Compound & Symmetry & Functional & Lowest optical phonon at the zone centre (negative if imaginary) [cm⁻¹] \\
\hline
CoRu & P6$_3$/mmc & BLYP & 110.4 \\